Simulation summary

- ordered Hf$_{0.5}$Zr$_{0.5}$O$_2$ [Pc, #7], (Si$_\text{Hf}$–Sr$_\text{Hf}$) defect complex, polar orthorhombic phase, Hf and Zr in alternate (001) planes, charge -2, C1 symmetry, local vibrational mode: the 3rd highest of 3, mainly a stretch of O-Si: RPBE at r²SCAN's lattice (remark: its lab check passed, but had no case like this; may lie within the host's longitudinal optical band) mode frequency (harmonic) 794 1/cm
- reaction Ru(cymene)(tmm)* → Ru(cymene)* + tmm* on Ru(0001) precovered with 7.5 O per nm², 1.59 nm² cell, cymene: p-cymene, tmm: trimethylenemethane: harmonic transition-state theory on RPBE//rev-vdW-DF2 (remark: only an estimate, as no saddle converged; may be too fast, as any rise to the separated fragments isn't counted; the reactant is unbound in this method, so this means little) 200 °C forward rate constant, log10(k/s⁻¹) 10.8, 300 °C forward rate constant, log10(k/s⁻¹) 11.2, 400 °C forward rate constant, log10(k/s⁻¹) 11.4
- hfac (hexafluoroacetylacetonate) H-loss step Rh(hfac)(CO)$_2$* → Rh(CF$_3$C(O)CC(CF$_3$)O)(CO)$_2$* + H* on Rh(111) precovered with 15.9 Zn per nm², 1.57 nm² cell, hfac: hexafluoroacetylacetonate: RPBE//rev-vdW-DF2 (remark: the barrier may be too high, as the path starts above the reactants' lowest state; the reactant is unbound in this method, so this means little) activation barrier relative to the adsorbed reactant 2.81 eV
- the reaction Ti(NH2)(HI)I2* → Ti(NH2)I2* + HI* on N/Ti-terminated TiN(100): harmonic transition-state theory on RPBE//rev-vdW-DF2 (remark: a bond is so stretched that an adsorbate may be little more than its pieces; no saddle was found on the path) 200 °C forward rate constant, log10(k/s⁻¹) 13.0, 300 °C forward rate constant, log10(k/s⁻¹) 13.1, 400 °C forward rate constant, log10(k/s⁻¹) 13.1
- ordered Ga$_{0.25}$Al$_{0.75}$P [P$\bar{4}$3m, #215], point defect C$_\text{Al}$, an ordered alloy: DD-RSH-CAM (remark: a charge may not be stable; this method missed its lab check on levels) 300 K emission peak width (FWHM) for capture of a VBM hole by the 0 charge state 0.54 eV
- CuAu-I ordered In$_{0.5}$Ga$_{0.5}$As [P$\bar{4}$m2, #115], point defect Ni$_\text{Ga}$, an ordered alloy, in its lowest form at each charge: DFT (r2SCAN) (remark: not checked against measurements) relaxation volume in charge state -1 with the Fermi level at the valence band maximum -7.5 Å³, relaxation volume for q = -1, E$_F$ at the CBM -22.9 Å³, slope of defect formation energy vs. (001) biaxial tensile strain, charge state -1, Fermi level at VBM 36 meV/%, min. dE_f/dε over orientations (uniaxial stress ∥ [100], tetragonal cell, tensile ε > 0, q = -1, E$_F$ = E$_{VBM}$) -7 meV/%, maximum strain derivative of the defect formation energy over orientations, uniaxial tension along [100] of the tetragonal cell, charge state -1, Fermi level at the VBM 42 meV/%
- α-cristobalite SiO2(101) with 4.9 single silanols per nm², band of the antisymmetric deformation of CH3 bonded to N (12 modes per cell) at the reacting site before the step O-Mo(NMe2)3* → O-MoH(NMe2)2* + MeN=CH2 (earlier: Mo(NMe2)4 binds at O-H and loses NMe2 as HNMe2), 1.6 nm² cell: r²SCAN+rVV10 (remark: such values missed their lab check in r2SCAN+rVV10) harmonic band position averaged over modes with intensities as weights 1475 1/cm, harmonic wavenumber with deuterium substituted for hydrogen 1061 1/cm
- CF4 adsorbed on bare Pt(111), coverage 0.94 per nm², intact: vdW-DF2 (remark: the same calculation in r2SCAN+rVV10 missed its lab check) adsorption energy (negative if bound) -0.19 eV
- BeSe [F-43m], (110) surface, 18.3 Å slab, relaxed in the 1×1 cell, cut between atomic planes 1.83 Å apart, with Be and Se outermost on both sides, for the Se atom 1.94 Å below the outermost atom: DFT (r2SCAN) vertical shift from the bulk lattice site (positive towards the vacuum) 0.00 angstrom, in-plane displacement from the bulk position 0.01 angstrom, net Bader charge -1.64 e, minimum Se-Be distance 2.165 angstrom
- 3C-SiC [F$\bar{4}$3m, #216], point defect Fe$_\text{C}$, charge +3, 3 unpaired electrons, Fe relaxed off the site, like an interstitial beside a vacancy, no free-carrier scattering, 1e20 defects/cm³: r²SCAN + T-matrix and Boltzmann transport (remark: this method missed its lab check on dopants that give free carriers; the defect's scattering is probably a little low; leaves out scattering by the defect's spin or reorientation; may not be converged in the phonon mesh) LTC at 300 K with the defect modelled solely by changes in interatomic force constants 211 W/m-K
- Si-site Cu at the coincidence heterointerface of CoSi$_2$(111) (Si termination) with Ti(0001), one solute atom per 0.86 nm², matched at 7:12 surface cells, rotated by 10.9°, Ti strained by -2.2% and -2.2%: DFT (r2SCAN) (remark: this method missed its lab check; an idealized interface, with no sites tried inside the Ti; the partner has distorted; the host has moments that may be an artifact; the interface was relaxed in a higher electronic state; the conductor would break within itself first) Rice-Wang strengthening energy per solute atom (positive = strengthening, negative = embrittling), solute remaining on the CoSi$_2$ surface 0.05 eV, change in work of separation per unit area, solute on the CoSi$_2$ fracture surface 0.01 J/m2
- oxidative addition reaction NiCl$_2$ + CH$_4$ → NiH(CH$_3$)Cl$_2$ in the gas phase: r²SCAN-D4//ωB97X-D3(BJ) (remark: the same calculation in ωB97M-V missed its lab check on activation energies) activation enthalpy at 298 K relative to the separated reactants on the triplet surface 211.9 kJ/mol
- a single Ta adatom on Co(0001) under 1.5% of biaxial tension: transition-state theory on RPBE (remark: not checked against measurements) jump rate per path along the easiest diffusion direction at 25 °C 2.5e+07 s⁻¹, jump rate per path along the easiest diffusion direction at 100 °C 2.5e+08 s⁻¹, jump rate per path along the easiest diffusion direction at 250 °C 3.3e+09 s⁻¹, jump rate per path along the easiest diffusion direction at 400 °C 1.4e+10 s⁻¹
- amorphous mixed oxide of indium, gallium and zinc in the atomic proportions 3:1:2, Zn atom (neighbours O at 2.00, 2.03, 2.07, 2.08 and 2.08 Å; nearest metal Zn at 2.95 Å; 2.66 Å from the defect) at interstitial H (charge +1; as a hydroxyl; nearest metals Zn at 2.4 Å, Zn at 2.5 Å, Zn at 2.7 Å, Zn at 2.8 Å and Ga at 3.1 Å): LAK on r²SCAN geometries (remark: such values missed their lab check; a learned potential made the glass) ⁶⁷Zn NMR quadrupolar coupling parameter C_Q -17.3 MHz, EFG tensor asymmetry 0.68
- OH-terminated α-Al$_2$O$_3$(0001) with 15.3 bridging OH nm⁻², band of the bend of OH bonded to two Al (one mode per cell) at the reacting site after the step O-MoCl4* + H2O → O-MoCl3(OH)* + HCl (earlier: MoCl5 binds at O-H and loses Cl as HCl), 1.4 nm² cell: rev-vdW-DF2 (remark: such values missed their lab check in r2SCAN+rVV10; the product may have lower forms) harmonic normal-mode frequency 822 1/cm
- bixbyite In2O3 [Ia-3], Al on In's site next to Mo on In's site, charge +1, spin 1, on the In site with 6 O at a mean 2.18 Å and the In site with 6 O at a mean 2.19 Å, about C1 symmetry, nucleus: In with 6 O at 2.11 to 2.28 Å, 3.37 Å from the atom with the most spin: hybrid DFT (HSE06) quadrupolar coupling constant C$_Q$ of ¹¹⁵In -97.4 MHz, asymmetry parameter of the electric-field-gradient (EFG) tensor 0.87, Voronoi atomic spin population ρ 0.005 electrons, spin-up minus spin-down s occupation in the atom's PAW sphere 0.005 electrons, p-projected spin magnetization within the atom's PAW sphere 0.002 electrons